Simulation summary

trigonal Cr<sub>3</sub>TaCN<sub>3</sub> [P3m1, trigonal], P<sub>C</sub> center, 1 in 4 by GGA-PBEsol => substitutional energy 0.5 eV